Simulation summary

1. AgCuAu2Sn2 in Immm, (001) surface, 6.8 Å film: DFT-r2SCAN (remark: doubtful) E_vac − EF 4.43 eV
2. orthorhombic MnNi₃Te₂Se₂ in Cmm2: optB86b-vdW electronic density of states near the Fermi level (within about 0.4 eV) 0.668 states/eV per atom